According to WC, intermetallic Hf3Zr [Pmm2, no. 25] has a density of states within about 0.2 eV of the Fermi level of 0.834 states/eV per atom and a mean Fermi velocity of 3.245 10⁵ m/s.
According to GGA-PBEsol, a sheet of PdNb2S6 (-2% biaxial strain in its plane) has a density of states within about 0.2 eV of the Fermi level of 0.166 states/eV per atom, an energy relative to the unstrained cell of 10.28 meV/atom and a mean in-plane stress, positive in tension of -2.402 N/m.